First-principles data

DD-r²SCANH with spin-orbit coupling gives Cu₂CdHfTe₄ in #111 a calculated band gap of 2.46 eV.

r²SCAN+U+rVV10 predicts that NaMnF₄ in #14 has a calculated density of 3.38 g/cc and an E_compound − E_competing phases of -25 meV/atom.